DFT results

| crystal | space group | case | method | remark | result |
|---|---|---|---|---|---|
| ScPd6Te | P4/mmm, tetragonal | - | r2SCAN meta-GGA | - | average DOS within approximately ±0.2 eV of the Fermi level 0.538 states/eV per atom; VRH shear modulus G 50.57 GPa; E_VRH 136.4 GPa; elastic constant C11 210.3 GPa; elastic constant C12 125.9 GPa; elastic constant C13 122.8 GPa |
| Sn2Pb3Si3 | Amm2, orthorhombic | ε_biax = -0.75% in the (001) plane | AM05 | doubtful: the k-mesh, or the interpolation on it, may be too coarse | average DOS within approximately ±0.2 eV of the Fermi level 0.132 states/eV per atom |
| Co2Al3 | I4/mmm, tetragonal | pressure: 1.5 GPa | r2SCAN meta-GGA | - | average DOS within approximately ±0.2 eV of the Fermi level 0.267 states/eV per atom; spin polarisation near the Fermi level 56.35 %; maximum spin magnetic moment on a single atom 0.733 μ_B |
| V5Ga4 | I4/mmm, tetragonal | ε_biax = +0.75% in the (001) plane | r2SCAN meta-GGA | - | average DOS within approximately ±0.2 eV of the Fermi level 0.482 states/eV per atom; energy difference ΔE with respect to the unstrained lattice 0.899 meV/atom; mean in-plane stress σ_∥ (positive = tensile) 1.314 GPa |